[PBE0-D3(BJ)] gas-phase reaction SnH3(NH2) → SnH3 + NH2: Sn-N internuclear distance to the outgoing ligand in the undissociated reactant = 2.036 Å, sum of Wiberg-Mayer bond orders to the leaving ligand = 0.87, reciprocal of the compliance constant of the bond that breaks = 259 N/m, Q_Bader(L), L = leaving ligand, reactant geometry = -0.53 e, electronic bond dissociation energy without fragment relaxation = 316 kJ/mol
[PBE0-D3(BJ)] gas-phase reaction SnMe3(NHiPr) → SnMe3 + NHiPr: Sn-N internuclear distance to the outgoing ligand in the undissociated reactant = 2.046 Å, sum of Wiberg-Mayer bond orders to the leaving ligand = 0.81, reciprocal of the compliance constant of the bond that breaks = 249 N/m, Q_Bader(L), L = leaving ligand, reactant geometry = -0.57 e, electronic bond dissociation energy without fragment relaxation = 303 kJ/mol
[PBE0-D3(BJ)] the gas-phase reaction SnMe3(hmds) → SnMe3 + hmds, hmds: bis(trimethylsilyl)amido: Sn-N internuclear distance to the outgoing ligand in the undissociated reactant = 2.069 Å, sum of Wiberg-Mayer bond orders to the leaving ligand = 0.75, reciprocal of the compliance constant of the bond that breaks = 237 N/m, Q_Bader(L), L = leaving ligand, reactant geometry = -0.59 e, electronic bond dissociation energy without fragment relaxation = 364 kJ/mol
[PBE0-D3(BJ)] the gas-phase reaction SnH3(NEt2) → SnH3 + NEt2: Sn-N internuclear distance to the outgoing ligand in the undissociated reactant = 2.038 Å, sum of Wiberg-Mayer bond orders to the leaving ligand = 0.82, reciprocal of the compliance constant of the bond that breaks = 257 N/m, Q_Bader(L), L = leaving ligand, reactant geometry = -0.53 e, electronic bond dissociation energy without fragment relaxation = 258 kJ/mol
[PBE0-D3(BJ)] gas-phase reaction Sn(iPr)(NMe2)3 → Sn(iPr)(NMe2)2 + NMe2: Sn-N internuclear distance to the outgoing ligand in the undissociated reactant = 2.033 Å, sum of Wiberg-Mayer bond orders to the leaving ligand = 0.77, reciprocal of the compliance constant of the bond that breaks = 247 N/m, Q_Bader(L), L = leaving ligand, reactant geometry = -0.56 e, electronic bond dissociation energy without fragment relaxation = 258 kJ/mol
[PBE0-D3(BJ)] the gas-phase reaction SnCl4(NMe3) → SnCl4 + NMe3: Sn-N internuclear distance to the outgoing ligand in the undissociated reactant = 2.401 Å, sum of Wiberg-Mayer bond orders to the leaving ligand = 0.35, reciprocal of the compliance constant of the bond that breaks = 62 N/m, Q_Bader(L), L = leaving ligand, reactant geometry = 0.16 e, electronic bond dissociation energy without fragment relaxation = 155 kJ/mol
[PBE0-D3(BJ)] gas-phase reaction SnCl3(NEtMe) → SnCl3 + NEtMe: Sn-N internuclear distance to the outgoing ligand in the undissociated reactant = 2.005 Å, sum of Wiberg-Mayer bond orders to the leaving ligand = 0.83, reciprocal of the compliance constant of the bond that breaks = 258 N/m, Q_Bader(L), L = leaving ligand, reactant geometry = -0.41 e, electronic bond dissociation energy without fragment relaxation = 245 kJ/mol
[PBE0-D3(BJ)] gas-phase reaction SnCl4(NHMe2) → SnCl4 + HNMe2: Sn-N internuclear distance to the outgoing ligand in the undissociated reactant = 2.351 Å, sum of Wiberg-Mayer bond orders to the leaving ligand = 0.36, reciprocal of the compliance constant of the bond that breaks = 73 N/m, Q_Bader(L), L = leaving ligand, reactant geometry = 0.16 e, electronic bond dissociation energy without fragment relaxation = 150 kJ/mol
[PBE0-D3(BJ)] gas-phase reaction SnH3(NiPr2) → SnH3 + NiPr2: Sn-N internuclear distance to the outgoing ligand in the undissociated reactant = 2.036 Å, sum of Wiberg-Mayer bond orders to the leaving ligand = 0.83, reciprocal of the compliance constant of the bond that breaks = 260 N/m, Q_Bader(L), L = leaving ligand, reactant geometry = -0.53 e, electronic bond dissociation energy without fragment relaxation = 258 kJ/mol
[PBE0-D3(BJ)] gas-phase reaction Sn(NHMe)4 → Sn(NHMe)3 + NHMe: Sn-N internuclear distance to the outgoing ligand in the undissociated reactant = 2.019 Å, sum of Wiberg-Mayer bond orders to the leaving ligand = 0.80, reciprocal of the compliance constant of the bond that breaks = 264 N/m, Q_Bader(L), L = leaving ligand, reactant geometry = -0.54 e, electronic bond dissociation energy without fragment relaxation = 292 kJ/mol